Sn substituting for Rh at the Σ3 (111)[1-10] symmetric tilt grain boundary in RhAl with the CsCl structure, most stable site, one solute atom per 0.61 nm² by r²SCAN → shortest Sn-Rh distance from the solute 2.67 Å, shortest Sn-Al distance from the solute 2.70 Å, Bader charge of the Sn solute -0.42 e, Voronoi volume of the Sn solute 16.1 Å³